transition-state theory on optB88-vdW//r2SCAN+rVV10 gives MoCl5 adsorbed on a full inhibitor layer of butylphosphonic acid (bound by BuPO3H2 + OH* → PC4H10O3* + H2O; 0.7 per nm²) on methylated amorphous SiO2 with 2.8 Si-CH3/nm² and 1.4 OH/nm² (model of SiOCH) (surface cell area 1.45 nm²) (remark: not checked against measurements; one patch of a glass that a learned potential made; the slab may have a lower form; with estimated vibrations) a molecular desorption activation energy from the local Arrhenius slope at 400 °C of 1.42 eV, a log10 of the molecular desorption rate constant in s⁻¹ at 250 °C of 4.1, a log10 of the molecular desorption rate constant in s⁻¹ at 400 °C of 7.1 and a log10 of the molecular desorption rate constant in s⁻¹ at 550 °C of 9.1.